DFT results

Task: estimate the B3LYP-D4/C-PCM result for transition state 2 for oxidative attack of aqueous H2O2 on the In-P bond of the InP model cluster In(OH)2(H2O)-PH2 (1 further explicit water, etchant at 1 mol/L, multistep oxidation; at this point: In-O forms).
Answer: In-P distance (bond to the leaving group) 2.537 Å, magnitude of the imaginary frequency 56 cm-1, In-O distance (forming bond) 2.822 Å and angle between the forming bond and the bond to the leaving group 80 degrees

Task: estimate the B3LYP-D4/C-PCM result for the third transition state (TS3) in the aqueous Br2 oxidation of the In-P bond of the In(OH)2(H2O)-PH2 cluster model of InP (3 further explicit waters, etchant at 1 mol/L, multistep oxidation; at this point: In-P breaks).
Answer: In-P distance (bond to the leaving group) 3.479 Å and magnitude of the imaginary frequency 52 cm-1